Within TASK, W on Zn's site near the interface of amorphous HfO2 on amorphous InGaZn4O7 (0.3 Å into the amorphous HfO2 from interface 1) (remark: one site in one model; one charge is only metastable; includes a wider rearrangement of the stack; the same calculation in HSE06 missed its lab check) is found to have a thermodynamic charge-state transition energy (+4/+3) measured from the valence band top of amorphous InGaZn₄O₇ of 2.34 eV and a thermodynamic charge-state transition energy (+3/+2) measured from the valence band top of amorphous InGaZn₄O₇ of 2.88 eV.